Simulation summary

compound, theory, remark, result
"isolated Co_ad on Cu(100) (biaxial tension, ε = 3%)", RPBE, not checked against measurements, minimum activation energy for surface diffusion by hopping 0.633 eV; energy barrier for the exchange mechanism with a surface atom 0.426 eV
a single Ru adatom on two layers of pseudomorphic Ir on Rh(111), r²SCAN+rVV10, not checked against measurements; the program warned about an electronic state; functionals disagree on its spin; the slab's magnetism may be an artefact; the added element's arrangement is assumed, minimum activation energy for surface diffusion by hopping 0.226 eV